## Cu3 Hf1 S4 in I-42m
DFT-PBEsol results
density of states within about 0.2 eV of the Fermi level: 1.032 states/eV per atom
shear modulus (Hill average): 5.64 GPa
Young's modulus (Hill average): 16.57 GPa
elastic constant C11: 90.59 GPa
elastic constant C12: 85.61 GPa
elastic constant C13: 83.94 GPa

## Cs1 Na1 Sb2 Zn2 in P-3m1
vdW-DF3-opt2 results
electron effective mass: 0.05 m_e